Calculated properties

BCl3(a) → BCl2(a) + Cl(a) on the Mo(111) facet by harmonic transition-state theory on optB88-vdW//rev-vdW-DF2 (remark: the same calculation in rev-vdW-DF2 missed its lab check on barriers) => log10 of the forward rate constant in s⁻¹ at 200 °C 12.4, log10 of the forward rate constant in s⁻¹ at 300 °C 12.5, log10 of the forward rate constant in s⁻¹ at 400 °C 12.5, log10 of the reverse rate constant in s⁻¹ at 300 °C, per site at unit coverages 7.7, log₁₀ of the surface reaction probability per collision from the gas phase at 300 °C 0.0
CH3CO(a) → CH3C(a) + O(a) on the Ru(0001) facet by harmonic transition-state theory on optB88-vdW//rev-vdW-DF2 (remark: the same calculation in rev-vdW-DF2 missed its lab check on barriers) => log10 of the forward rate constant in s⁻¹ at 200 °C 3.6, log10 of the forward rate constant in s⁻¹ at 300 °C 5.1, log10 of the forward rate constant in s⁻¹ at 400 °C 6.1, log10 of the reverse rate constant in s⁻¹ at 300 °C, per site at unit coverages -4.9
surface reaction SiH3(a) → SiH2(a) + H(a) on the Si termination of hexagonal MoSi2(10-11) by harmonic transition-state theory on rev-vdW-DF2 (remark: this method missed its lab check on barriers) => log10 of the forward rate constant in s⁻¹ at 200 °C 12.7, log10 of the forward rate constant in s⁻¹ at 300 °C 12.7, log10 of the forward rate constant in s⁻¹ at 400 °C 12.7, log10 of the reverse rate constant in s⁻¹ at 300 °C, per site at unit coverages 8.7
CH2CHCHCH2O(a) → CH2CHCHCHO(a) + H(a) on the Rh(211) facet by harmonic transition-state theory on r2SCAN+rVV10//rev-vdW-DF2 (remark: the same calculation in rev-vdW-DF2 missed its lab check on barriers; the slab's lower magnetic state isn't used) => log10 of the forward rate constant in s⁻¹ at 200 °C 9.6, log10 of the forward rate constant in s⁻¹ at 300 °C 10.2, log10 of the forward rate constant in s⁻¹ at 400 °C 10.6, log10 of the reverse rate constant in s⁻¹ at 300 °C, per site at unit coverages 1.0